Calculated properties

| crystal | symmetry | case | functional | remark | result |
|---|---|---|---|---|---|
| ZnMg<sub>2</sub>SSe<sub>2</sub> | Cmc2<sub>1</sub> | Sb<sub>Se</sub>, on 1 of 16 sublattice sites | r2SCAN+rVV10 | - | net spin moment of the cell 1 μB; largest spin moment on one atom 0.297 μB |
| molybdenum hemicarbide (Mo<sub>2</sub>C) | P-31m | - | DFT (r2SCAN) | - | lattice constant a 5.217 Å; lattice constant c 4.750 Å |
| BiSF | Pnma | F<sub>i</sub><sup>×</sup>, 24-atom supercell, referenced to the pure elements | vdW-DF2 | doubtful: it includes the strain energy of another functional's geometry | formation energy -0.18 eV |
| Ti<sub>2</sub>Se<sub>3</sub> | R-3 | Va<sub>Ti</sub><sup>×</sup> (site 2 of 3), 30-atom simulation cell, Ti-rich chemical potentials | SevenNet-0 (machine-learned potential) | - | formation energy 2.39 eV |
| TiWHf<sub>2</sub>C<sub>4</sub> | R3m | - | OFR2 | - | density of states within about 0.2 eV of the Fermi level 0.238 states/eV per atom |
| Ag<sub>2</sub>BeSiTe<sub>2</sub>Se<sub>2</sub> | C2 | - | hybrid DFT (HSE06) | - | volume 25.1 Å³ per atom |
| Ta<sub>8</sub>Ti | I4/mmm | (100)-oriented surface, 9.8 Å thick film | HSEsol | doubtful: it includes the strain energy of another functional's geometry | surface energy 2.74 J/m² |
| NiCo<sub>3</sub> | P6<sub>3</sub>/mmc | (10-10)-oriented surface, 8.5 Å thick film | vdW-DF-cx | - | net magnetic moment 1.43 μB per atom |
| BiPt<sub>14</sub>Si<sub>20</sub> | Pm | pair in the middle configuration | hybrid DFT (HSE06) | - | density of states within about 0.4 eV of the Fermi level 0.240 states/eV per atom |
| In<sub>4</sub>Ir<sub>5</sub>Fe | P4/mmm | - | DFT (PBEsol) | - | transverse speed of sound in a polycrystal 2.123 km/s; elastic Debye temperature 282.7 K |
| Co<sub>2</sub>Rh<sub>7</sub> | P-31m | (0001)-oriented surface, 12.8 Å thick film | SevenNet-l3i5 (machine-learned potential) | not the ground state | surface energy 1.33 J/m² |
| LiZr3 | I4/mmm | neutral Li-on-Zr antisite (site 2 of 2), 32-atom cell, Zr-rich | DFT (PBEsol) | - | formation energy 0.21 eV |
| Ni<sub>2</sub>BaSi | Pmmn | (100)-oriented surface, 10.0 Å thick film | DFT (r2SCAN) | - | work function 2.64 eV |
| PtY<sub>5</sub>Se<sub>4</sub> | Fmmm | Te<sub>Se</sub> (site 1 of 2), on 1 of 12 sublattice sites | DFT (PBEsol) | - | density of states within about 0.4 eV of the Fermi level 0.550 states/eV per atom |
| LuNa<sub>3</sub>Cl<sub>6</sub> | R-3 | (11-20)-oriented surface, 14.0 Å thick film | hybrid DFT (HSE06) | - | computed band gap 5.97 eV |
| Sn<sub>2</sub>CuAu<sub>8</sub> | Immm | Cu<sub>Au</sub><sup>×</sup> (12-fold site), 33-atom supercell, referenced to the pure elements | DFT (r2SCAN) | - | formation energy -0.20 eV |
| TiPt9Cu2 | P4/mmm | neutral Pt vacancy (site 3 of 4), 48-atom cell, from the pure elements | DFT (PBEsol) | - | formation energy 1.68 eV |
| GaIn<sub>3</sub>Sr<sub>2</sub>S<sub>8</sub> | P222 | - | DD-r2SCANH | - | computed band gap 4.10 eV |
| BaCuSn | C2/m | - | DFT (PBEsol) | - | density of states within about 0.2 eV of the Fermi level 0.593 states/eV per atom; shear modulus (Hill average) 14.22 GPa; Young's modulus (Hill average) 37.20 GPa; Poisson's ratio (Hill average) 0.309; longitudinal speed of sound in a polycrystal 2.868 km/s; transverse speed of sound in a polycrystal 1.509 km/s |
| MgNi2In | P63/mmc | (10-10) surface, 3.7 Å film | HSEsol | - | computed band gap 0.00 eV |
| Ag<sub>3</sub>Ba<sub>2</sub>Se<sub>2</sub>S<sub>2</sub> | I4/mmm | - | DFT (PBEsol) | - | density of states within about 0.2 eV of the Fermi level 0.226 states/eV per atom |
| AlCo<sub>2</sub>Si | P4/mmm | - | DFT (PBEsol) | - | density of states within about 0.2 eV of the Fermi level 0.468 states/eV per atom; mean Fermi velocity 3.633 10⁵ m/s; shear modulus (Hill average) 107.1 GPa; Young's modulus (Hill average) 274.8 GPa; elastic constant C11 374.9 GPa; elastic constant C12 109.5 GPa |
| AgMgKSe<sub>2</sub> | P2/c | - | hybrid DFT (HSE06) | - | computed band gap 2.87 eV |
| Rh<sub>3</sub>NbTi<sub>2</sub> | P4/mmm | (110)-oriented surface, 6.2 Å thick film | DFT (PBEsol) | - | density of states within about 0.2 eV of the Fermi level 0.895 states/eV per atom |